Calculated properties

We ran HSE06 on the (11-20) surface of FePt2Au (space group R-3m) (6.9 Å film) and found that its N(E) within ~0.2 eV of E_F is 0.315 states/eV per atom, its degree of spin polarisation around E_F is 3.38 % and its max. atomic spin moment m_s is 3.479 Bohr magnetons.
When Cu3Si (space group Pm-3m) is calculated with r²SCAN, the N(E) within ~0.2 eV of E_F is 0.265 states/eV per atom and the average v_F is 10.43 10⁵ m/s.
When tetragonal ZnCuMg4 (space group I422) is calculated with PBEsol (remark: doubtful), the N(E) within ~0.2 eV of E_F is 0.311 states/eV per atom.
When the orthorhombic CuPtFe (100) surface (space group Imm2) (5.4 Å thick film) is calculated with PBEsol, the N(E) within ~0.2 eV of E_F is 0.707 states/eV per atom and the max. atomic spin moment m_s is 3.070 Bohr magnetons.
We ran WC on the cubic Ru2ZrSc (110) surface (space group Fm-3m) (6.8 Å thick film) and found that its N(E) within ~0.2 eV of E_F is 1.101 states/eV per atom.
When the tetragonal Al2RhRu2Nb (110) surface (space group P4mm) (4.3 Å thick film) is calculated with HSE06, the N(E) within ~0.2 eV of E_F is 0.504 states/eV per atom.
We ran TM on the (110) surface of Ti2MoCu (space group Fm-3m) (8.7 Å film) and found that its N(E) within ~0.2 eV of E_F is 1.001 states/eV per atom.
We ran BEEF-vdW on the (010) surface of NbMo5 (space group C2/m) (6.7 Å film) (remark: doubtful) and found that its N(E) within ~0.2 eV of E_F is 1.010 states/eV per atom.
When the (110) surface of Ca2PtPd (space group Fm-3m) (7.3 Å film) is calculated with BEEF-vdW (remark: doubtful), the N(E) within ~0.2 eV of E_F is 0.317 states/eV per atom.
We ran WC on tetragonal Al3Ni2Nb (space group P4/mmm) and found that its N(E) within ~0.2 eV of E_F is 0.403 states/eV per atom, its shear modulus (VRH average) is 81.01 GPa, its Young's modulus (Voigt–Reuss–Hill average) is 208.6 GPa, its elastic tensor component C11 is 249.0 GPa, its elastic tensor component C12 is 109.2 GPa and its elastic tensor component C13 is 136.6 GPa.
When orthorhombic SnV5 (space group Cmmm) is calculated with r2SCAN+D3(BJ), the N(E) within ~0.2 eV of E_F is 0.843 states/eV per atom.
When the trigonal In7Mg2 (10-10) surface (space group P-31m) (10.3 Å thick film) is calculated with r²SCAN, the N(E) within ~0.2 eV of E_F is 0.438 states/eV per atom.
When tetragonal Sc2Y2CSb2 (space group I4/mmm) is calculated with r2SCAN+rVV10+SOC, the N(E) within ~0.2 eV of E_F is 0.892 states/eV per atom.
When the hexagonal AlNiPdHf (11-20) surface (space group P-6m2) (10.4 Å thick film) is calculated with PBEsol, the N(E) within ~0.2 eV of E_F is 0.653 states/eV per atom.
When the trigonal Al2LaBaGe2 (11-20) surface (space group P-3m1) (4.3 Å thick film) is calculated with PBEsol, the N(E) within ~0.2 eV of E_F is 0.712 states/eV per atom.
We ran r²SCAN on the (001) surface of In5PAs4 (space group I4/mmm) (14.0 Å film) and found that its N(E) within ~0.2 eV of E_F is 0.518 states/eV per atom.
We ran r²SCAN on a sheet of VSe2 (space group P63/mmc) (1 layer) and found that its N(E) within ~0.2 eV of E_F is 0.487 states/eV per atom, its degree of spin polarisation around E_F is 84.26 % and its max. atomic spin moment m_s is 1.314 Bohr magnetons.
We ran HSE06 on a (10-10) film of CrAg2O2 (film thickness ~10 Å) and found that its N(E) within ~0.2 eV of E_F is 0.122 states/eV per atom, its degree of spin polarisation around E_F is 56.50 % and its max. atomic spin moment m_s is 2.564 Bohr magnetons.
When the tetragonal Pt4Mo5 (110) surface (space group I4/mmm) (11.8 Å thick film) is calculated with HSE06, the N(E) within ~0.2 eV of E_F is 0.729 states/eV per atom.
We ran LDA on a (100) film of Zr3Ga3Al (about 10 Å thick (on the ordered crystal's own axes), with Ge for the outermost Al) and found that its N(E) within ~0.2 eV of E_F is 0.436 states/eV per atom.
We ran r²SCAN on the tetragonal Ag2BaSb2 (110) surface (space group P4/nmm) (9.5 Å thick film) and found that its N(E) within ~0.2 eV of E_F is 0.450 states/eV per atom.
When the cubic GaAgAuSc (110) surface (space group F-43m) (6.9 Å thick film) is calculated with TM (remark: doubtful: the cells may differ in a second way, such as a distortion that only some of them made, so their differences needn't come from the stated change), the N(E) within ~0.2 eV of E_F is 0.630 states/eV per atom.
When a (100) film of NiAu2In (about 8 Å thick ({110} on the underlying tetragonal axes)) is calculated with r²SCAN (remark: doubtful), the N(E) within ~0.2 eV of E_F is 0.510 states/eV per atom.
When tetragonal NiPt4Co4 (space group I4/mmm) is calculated with PBEsol+SOC, the N(E) within ~0.2 eV of E_F is 1.013 states/eV per atom, the max. atomic spin moment m_s is 1.771 Bohr magnetons and the maximum on-site orbital magnetic moment (absolute value) is 0.061 Bohr magnetons.